First-principles data

Al2O3: the α-Al2O3(0001) surface with 1 Cl, 1 F and 2 H added, and 1 O removed, structure 90b3b6; PBEsol; energy change from the start -1.06 eV